MgCN2 (R-3m)
functional: PET-OMAD-S (machine-learned potential)
energy of formation: -0.69 eV/atom
experiment: formation enthalpy = -0.661 eV/atom (298 K)

Ba2MgAs2 (Cmc21)
functional: PBEsol
energy of formation: -1.06 eV/atom

scandium telluride (Sc<sub>5</sub>Te) (P4/mmm)
functional: PET-OMat-S (machine-learned potential)
energy of formation: -0.32 eV/atom

ordered In<sub>0.75</sub>Al<sub>0.25</sub>As<sub>0.25</sub>Sb<sub>0.75</sub> (Cm)
functional: r2SCAN
energy of formation: -0.27 eV/atom

Zr-Rh-Ni compound ZrRh<sub>2</sub>Ni (P4/mmm)
functional: PBEsol
energy of formation: -0.62 eV/atom

Ag-Cu compound Ag<sub>2</sub>Cu (P4/nmm)
functional: HSE06
energy of formation: 0.03 eV/atom

Ti-Co-Pt-Al compound TiCoPtAl (I-4m2)
functional: SCAN
remark: doubtful: it includes the strain energy of another functional's geometry
energy of formation: -0.96 eV/atom

gallium niobium oxide (GaNbO<sub>4</sub>) (C2/m)
functional: r2SCAN+D3(BJ)
remark: doubtful: it includes the strain energy of another functional's geometry
energy of formation: -2.57 eV/atom